Calculated properties

According to harmonic transition-state theory on optB88-vdW//rev-vdW-DF2, the reaction Al(dmap)Cl* → Al(dmap)* + Cl* on Al-terminated θ-CuAl2(001) (dmap: 1-dimethylamino-2-propoxide) (remark: the same calculation in rev-vdW-DF2 missed its lab check on barriers; the surface itself rearranges; an earlier saddle may be higher) has a log10 of the forward rate constant in s⁻¹ (200 °C) of 7.6, a log10 of the forward rate constant in s⁻¹ (300 °C) of 8.5, a log10 of the forward rate constant in s⁻¹ (400 °C) of 9.0 and a log10 of the backward rate constant in s⁻¹ (300 °C, per site at unit coverages) of 11.6.

According to transition-state theory on HSE06-D3(BJ)//r2SCAN+rVV10, the reaction O-H* + MoF6 → O-MoF5* + HF on amorphous MoO₃ with 4.1 OH/nm² (model of the native oxide on Mo) (supercell area 1.46 nm², p_gas = 10 Pa) (remark: r2SCAN+rVV10 missed its lab check on sticking probabilities; a higher saddle may lie on the way; an unconfirmed saddle; an upper limit; from a constrained structure, not a true saddle; one patch of a glass that a learned potential made) has a Arrhenius activation energy of the reaction from the adsorbed state (250 °C) of 0.73 eV, a log10 of the rate constant of the reaction from the adsorbed state in s⁻¹ (250 °C) of 6.3 and a log10 of the reaction probability per collision (250 °C) of -11.8.

At the HSE06 on r2SCAN geometries level, an O atom (bonded to 2 Ga at 1.80 to 1.81 Å) in amorphous gallium-zinc oxide (1:1 Ga:Zn) (pristine, quenched model 1) (remark: such values missed their lab check; a learned potential made the glass; the sign means little, as η is near 1) shows a quadrupole coupling C_Q of ¹⁷O of 4.35 MHz.

At the r2SCAN+rVV10 level, the reaction Si-N + NH3 → Si-NH2 + H-N of one molecule with one Si-N bond in non-crystalline Si₂N₂O (one representative 1.69 Å bond, attacked Si coordinated by 1 O and 3 N, leaving N by 3 Si at 90° and 156° to that bond) (remark: a learned potential made the glass; other bonds change too; the attacked bond doesn't fully break) shows a zero-point correction to the reaction energy (from the free gas and the empty glass) of 0.16 eV.